First-principles data

Calculations on La<sub>3</sub>Pt<sub>4</sub>As<sub>2</sub> (C2/m, monoclinic) with r²SCAN yield a Pt–As nearest-neighbor distance of 2.49 Å and a La–Pt nearest-neighbor distance of 3.18 Å.
Calculations on Y<sub>2</sub>SnSe (R-3m, rhombohedral) with r²SCAN+rVV10 yield an Y–Se nearest-neighbor distance of 2.98 Å and an Y–Sn nearest-neighbor distance of 3.02 Å.
Calculations on CsRb<sub>4</sub>Zn<sub>3</sub>F<sub>12</sub> (Im-3m, cubic) with r²SCAN yield a Zn–F nearest-neighbor distance of 1.81 Å, a Cs–F nearest-neighbor distance of 2.58 Å and a Rb–F nearest-neighbor distance of 3.10 Å.
With r²SCAN+rVV10, we obtain for C<sub>14</sub>H<sub>12</sub>BrClN<sub>2</sub>O<sub>4</sub> (P2<sub>1</sub>, monoclinic) a H–N nearest-neighbor distance of 1.02 Å, a C–H nearest-neighbor distance of 1.08 Å, a C–O nearest-neighbor distance of 1.21 Å, a C–N nearest-neighbor distance of 1.31 Å, a C–C nearest-neighbor distance of 1.37 Å and a C–Cl nearest-neighbor distance of 1.81 Å.
With r²SCAN, we obtain for Ba2Mg3In5 (P-4m2) an In–In nearest-neighbor distance of 2.88 Å, a Mg–In nearest-neighbor distance of 2.95 Å and a Ba–In nearest-neighbor distance of 3.71 Å.
With r²SCAN, we obtain for Rb2SnW3O12 (C2) a W–O nearest-neighbor distance of 1.79 Å, a Sn–O nearest-neighbor distance of 2.04 Å and a Rb–O nearest-neighbor distance of 2.89 Å.
Calculations on Rb6ScS4 (P63mc) with r²SCAN+rVV10 yield a Sc–S nearest-neighbor distance of 2.45 Å and a Rb–S nearest-neighbor distance of 3.36 Å.
With r²SCAN+rVV10, we obtain for Rb<sub>2</sub>Pu<sub>2</sub>ZrTe<sub>6</sub> (C2/m, monoclinic) a Zr–Te nearest-neighbor distance of 2.93 Å, a Pu–Te nearest-neighbor distance of 3.13 Å and a Rb–Te nearest-neighbor distance of 3.61 Å.
Calculations on ScUCl6 (C2/m) with r²SCAN+rVV10 yield a Sc–Cl nearest-neighbor distance of 2.49 Å and a U–Cl nearest-neighbor distance of 2.73 Å.
Calculations on AgCoF<sub>5</sub> (C2/m, monoclinic) with r²SCAN+U yield a Co–F nearest-neighbor distance of 1.84 Å and an Ag–F nearest-neighbor distance of 2.09 Å.
Calculations on cubic Mn<sub>3</sub>B<sub>7</sub>O<sub>13</sub>Br with r²SCAN+U yield a B–O nearest-neighbor distance of 1.43 Å, a Mn–O nearest-neighbor distance of 2.11 Å and a Mn–Br nearest-neighbor distance of 3.07 Å.
With r²SCAN, we obtain for Y<sub>2</sub>PdAg (P4/mmm, tetragonal) an Y–Pd nearest-neighbor distance of 3.04 Å and an Y–Ag nearest-neighbor distance of 3.13 Å.
With r²SCAN+U, we obtain for CoMnCrO<sub>4</sub> (P4<sub>1</sub>22, tetragonal) a Mn–O nearest-neighbor distance of 1.94 Å, a Co–O nearest-neighbor distance of 1.96 Å and a Cr–O nearest-neighbor distance of 1.96 Å.
With r²SCAN, we obtain for BaMg2CoH8 (P-3m1) a Co–H nearest-neighbor distance of 1.55 Å, a Mg–H nearest-neighbor distance of 1.88 Å and a Ba–H nearest-neighbor distance of 2.71 Å.
Calculations on Rb2SrP2O6 (C2/m) with r²SCAN yield a P–O nearest-neighbor distance of 1.53 Å, a Sr–O nearest-neighbor distance of 2.48 Å and a Rb–O nearest-neighbor distance of 2.98 Å.
Calculations on CsNdZnSe<sub>3</sub> (Cmcm, orthorhombic) with r²SCAN+rVV10 yield a Zn–Se nearest-neighbor distance of 2.43 Å, a Nd–Se nearest-neighbor distance of 2.93 Å and a Cs–Se nearest-neighbor distance of 3.61 Å.
With r²SCAN+U, we obtain for LiPb2NiO6 (P1) a Ni–O nearest-neighbor distance of 1.89 Å, a Li–O nearest-neighbor distance of 1.96 Å and a Pb–O nearest-neighbor distance of 2.10 Å.
Calculations on Ni<sub>4</sub>IrPd<sub>3</sub> (I4/mmm, tetragonal) with r²SCAN yield a Ni–Ir nearest-neighbor distance of 2.57 Å and a Ni–Pd nearest-neighbor distance of 2.57 Å.
Calculations on ordered CsBa<sub>0.5</sub>Sr<sub>0.5</sub>F<sub>3</sub> (P2<sub>1</sub>/c, monoclinic) with r²SCAN yield a Sr–F nearest-neighbor distance of 2.41 Å, a Ba–F nearest-neighbor distance of 2.57 Å and a Cs–F nearest-neighbor distance of 3.00 Å.
With r²SCAN, we obtain for LiCuAu2 (P4/mmm) a Cu–Au nearest-neighbor distance of 2.68 Å and a Li–Au nearest-neighbor distance of 2.68 Å.
Calculations on KMnVCl<sub>6</sub> (P312, trigonal) with r²SCAN+U+rVV10 yield a V–Cl nearest-neighbor distance of 2.40 Å, a Mn–Cl nearest-neighbor distance of 2.53 Å and a K–Cl nearest-neighbor distance of 3.07 Å.
With r²SCAN+rVV10, we obtain for C7H7IN2O (C2/c) a H–N nearest-neighbor distance of 1.02 Å, a C–H nearest-neighbor distance of 1.08 Å, a C–O nearest-neighbor distance of 1.24 Å, a C–C nearest-neighbor distance of 1.39 Å and a C–I nearest-neighbor distance of 2.10 Å.
With r²SCAN+rVV10, we obtain for RbAg<sub>2</sub>Br<sub>6</sub> (C2/m, monoclinic) a Br–Br nearest-neighbor distance of 2.34 Å, an Ag–Br nearest-neighbor distance of 2.53 Å and a Rb–Br nearest-neighbor distance of 3.40 Å.
With r²SCAN, we obtain for Cs<sub>2</sub>NaAlH<sub>6</sub> (Fm-3m, cubic) an Al–H nearest-neighbor distance of 1.79 Å, a Na–H nearest-neighbor distance of 2.51 Å and a Cs–H nearest-neighbor distance of 3.06 Å.
With r²SCAN+rVV10, we obtain for KNaTeBr6 (P312) a Te–Br nearest-neighbor distance of 2.72 Å, a Na–Br nearest-neighbor distance of 2.91 Å and a K–Br nearest-neighbor distance of 3.23 Å.
With r²SCAN, we obtain for AgScSe<sub>2</sub> (P-42<sub>1</sub>m, tetragonal) an Ag–Se nearest-neighbor distance of 2.65 Å and a Sc–Se nearest-neighbor distance of 2.71 Å.
With r²SCAN, we obtain for AmP<sub>3</sub>O<sub>9</sub> (C222<sub>1</sub>, orthorhombic) a P–O nearest-neighbor distance of 1.48 Å and an Am–O nearest-neighbor distance of 2.36 Å.
Calculations on Sr<sub>3</sub>Ca<sub>4</sub>Sn<sub>3</sub>N<sub>2</sub> (Cmmm, orthorhombic) with r²SCAN yield a Ca–N nearest-neighbor distance of 2.26 Å, a Sr–N nearest-neighbor distance of 2.58 Å, a Sn–Sn nearest-neighbor distance of 3.20 Å and a Sr–Sn nearest-neighbor distance of 3.53 Å.
With r²SCAN+rVV10, we obtain for FrCuMgSe2 (Cmme) a Cu–Se nearest-neighbor distance of 2.27 Å, a Mg–Se nearest-neighbor distance of 2.59 Å and a Fr–Se nearest-neighbor distance of 3.71 Å.
With r²SCAN, we obtain for MnAg<sub>3</sub>Zn<sub>12</sub> (P4/mmm, tetragonal) a Mn–Zn nearest-neighbor distance of 2.68 Å, a Zn–Zn nearest-neighbor distance of 2.68 Å and an Ag–Zn nearest-neighbor distance of 2.74 Å.
With r²SCAN, we obtain for VFeRuGa (F-43m, cubic) a Fe–Ga nearest-neighbor distance of 2.53 Å, a V–Fe nearest-neighbor distance of 2.53 Å and a V–Ru nearest-neighbor distance of 2.53 Å.
With r²SCAN, we obtain for K<sub>2</sub>IrAgH<sub>6</sub> (P-3m1, trigonal) an Ir–H nearest-neighbor distance of 1.68 Å, an Ag–H nearest-neighbor distance of 2.24 Å and a K–H nearest-neighbor distance of 2.81 Å.